Computed values

sodium iron fluoride (NaFeF₆) [P4₂nm]; r2SCAN+U shifted to the HSE06 gap; refractive index at 589 nm (E ⊥ c) 1.73; index of refraction for c-polarized light (589 nm) 1.74
thallium strontium bromide (Tl₂SrBr₄) [C2/m]; r2SCAN+rVV10 shifted to the HSE06 gap; refractive index at 589 nm in a direction 31° from the a axis 2.09; refractive index n_b at 589 nm 2.12; n at 589 nm along the indicatrix axis 58° from the crystallographic c axis 2.16
gamma-In2Se3 [P61]; r2SCAN+rVV10 shifted to the HSE06 gap; refractive index at 589 nm (E ⊥ c) 3.04; index of refraction for c-polarized light (589 nm) 2.85
CaSn(PO4)2 [P-3]; r2SCAN shifted to the HSE06 gap; refractive index at 589 nm (E ⊥ c) 1.69; index of refraction for c-polarized light (589 nm) 1.74
strontium fluoride (SrF₃) [P2₁/m]; r2SCAN shifted to the HSE06 gap; RI (λ = 589 nm, ⊥ ab plane) 1.45; refractive index n_b at 589 nm 1.46; refractive index along the a axis at 589 nm 2.22
potassium holmium zinc selenide (KHoZnSe₃) [Cmcm]; r2SCAN+rVV10 shifted to the HSE06 gap; refractive index along the a axis at 589 nm 2.51; refractive index n_b at 589 nm 2.36; index of refraction for c-polarized light (589 nm) 2.51
C₂H₁₂Br₄HgN₂O [P2₁/m]; r2SCAN+rVV10 shifted to the HSE06 gap; n at 589 nm along the indicatrix axis 22° from the crystallographic c axis 1.85; refractive index at 589 nm in a direction 38° from the a axis 1.87; refractive index n_b at 589 nm 1.94
SbPoBr [P3m1]; r2SCAN+rVV10 shifted to the HSE06 gap; refractive index at 589 nm (E ⊥ c) 5.07; index of refraction for c-polarized light (589 nm) 4.19
Ba2GaTiSe5 [Cmc21]; r2SCAN+rVV10 shifted to the HSE06 gap; refractive index along the a axis at 589 nm 2.91; refractive index n_b at 589 nm 2.65; index of refraction for c-polarized light (589 nm) 2.62
CoTi₃V₂(PO₄)₆ [P1]; r2SCAN+U shifted to the HSE06 gap; refractive index at 589 nm in a direction 35° from the a axis 1.39; refractive index at 589 nm in a direction 55° from the a axis 1.91; n at 589 nm along the indicatrix axis 59° from the crystallographic c axis 1.91
KFeHBP2O9 [P-1]; r2SCAN+U shifted to the HSE06 gap; n at 589 nm along the indicatrix axis 42° from the crystallographic c axis 1.66; index of refraction at 589 nm along a principal axis tilted 45° from b 1.69; refractive index at 589 nm in a direction 12° from the a axis 1.71
SrMgFe(PO4)2 [P-1]; r2SCAN+U shifted to the HSE06 gap; index of refraction at 589 nm along a principal axis tilted 38° from b 1.69; n at 589 nm along the indicatrix axis 19° from the crystallographic c axis 1.70; refractive index at 589 nm in a direction 40° from the a axis 1.71
AuTeCl₇ [P-1]; r2SCAN+rVV10 shifted to the HSE06 gap; index of refraction at 589 nm along a principal axis tilted 11° from b 2.00; refractive index at 589 nm for light polarized nearly perpendicular to the ab plane 2.19; refractive index at 589 nm in a direction 10° from the a axis 2.40
GaPoBr [Pnnm]; r2SCAN shifted to the HSE06 gap + SOC; refractive index along the a axis at 589 nm 3.41; refractive index n_b at 589 nm 2.83; index of refraction for c-polarized light (589 nm) 3.86
CaMnO₂Br [C2/m]; r2SCAN+U shifted to the HSE06 gap; n at 589 nm along the indicatrix axis 36° from the crystallographic c axis 1.87; refractive index at 589 nm in a direction 23° from the a axis 2.07; refractive index n_b at 589 nm 2.08
Sc2RhPuO8 [Cmmm]; r2SCAN shifted to the HSE06 gap; refractive index along the a axis at 589 nm 3.16; refractive index n_b at 589 nm 2.43; index of refraction for c-polarized light (589 nm) 3.48